Simulation summary

orthorhombic GaO (space group Immm) / HSE06 / theoretical max. energy gap near EF: 3.118 eV / theoretical highest occupied to lowest unoccupied eigenvalue gap: 3.118 eV